Computed values

compound & space group & theory & VRH shear modulus G [GPa] & VRH Young's modulus [GPa] & highest Γ-point phonon frequency of the simulation cell [cm^-1] & alloy formation enthalpy from the Fm-3m parent compounds Ir$_{2}$ZnAl and Ir$_{2}$ZnZr [meV/atom] & Poisson's ratio (Hill) & polycrystalline longitudinal sound velocity [km s⁻¹] \\
\hline
Ir$_{6}$Zn$_{3}$Zr$_{2}$Al intermetallic & Immm, No. 71 & PET-OMat-S (machine-learned potential) & 80.85 & 213.9 & 326.4 & -13.29 & 0.323 & 4.673 \\